Simulation summary

Task: estimate the PBEsol on r2SCAN geometries result for Pd_Ni substitutional defect in amorphous Ni55W45 (mean over sites) (remark: not checked against measurements; a learned potential made the glass; only 2 sites gave a value; sites were chosen for an easy hop of the host's atom).
Answer: solute–vacancy binding energy for an adjacent Ni vacancy (positive = attraction) 0.00 eV